DFT results

[PBE0-D3(BJ) on r2SCAN+rVV10 geometries] amorphous InGaZnO4, reaction In-O + H2S → In-SH + H-O of one molecule with one In-O bond, at one 2.23 Å bond picked for a low transition state, with the attacked In bonded to 6 O, and the leaving O to 1 Ga, 2 Zn and 1 In at angles of 95°, 123° and 126° to the bond (remark: a learned potential made the glass; the molecule falls apart with no barrier): theoretical Eg(Γ) of the product cell = 3.19 eV